LDA on r2SCAN+rVV10 geometries predicts that a free-standing (111) film of 5 cation layers cut from cubic (Fm-3m) HfO2 (with 1 HF taken up on each face per 44 Å² cell) (remark: not checked against measurements; the film left that phase as it relaxed, and what it became depends on the search; the bare film was held to its symmetry) has a ΔE per adsorbed HF with respect to the clean film (negative when adsorption is favored) of -2.729 eV.
r2SCAN+rVV10 gives a free-standing (111) film of 10 cation layers cut from polar orthorhombic (Pca21) ZrO2 (polar axis c, with 1 × (OH⁻ added on the positive face and H⁺ added on the negative face) per 46 Å² cell) (remark: not checked against measurements; the bare film is only metastable) an energy of reaction of the pristine film with H2O, per charge pair formed on its faces (negative if exothermic) of -3.288 eV.
r2SCAN+rVV10 predicts that a free-standing (010) film of 4 cation layers cut from polar orthorhombic (Pca21) Hf0.5Zr0.5O2 (polar axis c, Hf and Zr in alternate planes, with 2 × (O replaced by 2 F) on each face per 27 Å² cell) (remark: not checked against measurements; the bare film is only metastable; it may have no barrier to the lower form; only metastable) has an energy of the exchange reaction between the bare film and HF, evolving H2O, per O replaced by 2 F (negative if exothermic) of -2.608 eV and an ionisation potential shift relative to the clean slab (measured from the bulk valence band maximum, averaged over the two faces) of 1.14 eV.